Computed values

* rhombohedral MoS2(0001)/hexagonal CaP(10-10) heterojunction: r²SCAN+rVV10 with HSE06 band edges valence offset (film less substrate) -0.733 eV, conduction offset (film less substrate) -0.349 eV
* orthorhombic Cr3C2(001) on top of cubic ZnAl2O4(110): r²SCAN+rVV10 (remark: this method failed a lab check: work of separation) work of separation 1.91 J/m²
* NaNbO3/NaSbO3 heterojunction grown on Ba0.5Sr0.5TiO3(001): a dielectric-dependent hybrid + SOC hole barrier from the first layer into the second 0.565 eV, calculated first layer's gap 3.30 eV, calculated second layer's gap 2.95 eV
* single-layer WSSe (S side down) on an IrO2(110) electrode: r²SCAN+rVV10 with HSE06 band edges (remark: this method failed a lab check: a barrier's change between two contacts, against spectra) electron barrier 1.26 eV, hole barrier 0.673 eV